First-principles data

r²SCAN gives an In atom (bonded to 6 O; 3.74 Å from the defect) at an O vacancy holding two H (charge 0; as two H on metals; the missing O was bonded to 2 In and 1 Zn; nearest metals In at 2.0 Å, Zn at 2.1 Å, In at 2.1 Å, Zn at 3.6 Å and Zn at 3.6 Å) in amorphous InGaZnO4 with a low mass density of 5.53 g cm⁻³ (remark: not checked against measurements; a learned potential made the glass; with the core hole its sign may differ) an initial-state In 1s binding-energy shift (relative to its element's mean in the defect-free film) of 0.27 eV and an initial-state In 1s binding-energy shift (relative to the same atom without the defect) of -0.10 eV.